## Sc3BiO4Se2 (Amm2)
DFT-r2SCAN results
remark: doubtful: it includes the strain energy of another functional's geometry
excess enthalpy over a mechanical mixture of I4/mmm Bi<sub>2</sub>O<sub>2</sub>Se and I4/mmm Sc<sub>2</sub>O<sub>2</sub>Se: 34.07 meV per atom

## ScBiO<sub>2</sub>Se (#63)
DFT-PBE results
remark: doubtful: it includes the strain energy of another functional's geometry
excess enthalpy over a mechanical mixture of I4/mmm Bi<sub>2</sub>O<sub>2</sub>Se and I4/mmm Sc<sub>2</sub>O<sub>2</sub>Se: 32.78 meV per atom